1. samarium gallium telluride SmGaTe2 [P21/m]: DFT (r2SCAN) volume 28 Å³ per atom